DFT results

atomic H adsorbed on Ge(100)-(2×1), with one SH and one H on each dimer, and every SH on the same side of the row, 0.78 adsorbates per nm² / ωB97M-V//r2SCAN+rVV10 (remark: not checked against measurements; a bond of the surface opens) / adsorption energy (negative if bound) -1.56 eV / adsorption energy (against half a free H2 molecule) 0.80 eV